Calculated properties

1. Ga2ZrI6 (R-3): r2SCAN+rVV10 Ga RMS displacement per axis at 298 K 0.193 angstrom, Zr RMS displacement per axis at 298 K 0.133 angstrom, I RMS displacement per axis at 298 K 0.162 angstrom